DFT results

When Ti3Ir2In3 in P-62m is calculated with DFT (PBEsol) (remark: without LO-TO splitting), the maximum zone-center phonon frequency (no LO-TO splitting) is 271 1/cm.

We ran PET-OMAD-S (machine-learned potential) on Cd3Zn3S2Te4 in Cm (+1% biaxial strain in the (001) plane) (remark: without LO-TO splitting) and found that its maximum zone-center phonon frequency (no LO-TO splitting) is 272 1/cm.

We ran HSE06+D3 on Zr3SeS5 in R3 (+1% equibiaxial strain in (0001), other strain components zero) (remark: without LO-TO splitting) and found that its maximum zone-center phonon frequency (no LO-TO splitting) is 327 1/cm.

We ran hybrid DFT (HSE06) on Sc2TiAuC in P4/mmm (under 4 GPa) (remark: without LO-TO splitting) and found that its maximum zone-center phonon frequency (no LO-TO splitting) is 547 1/cm.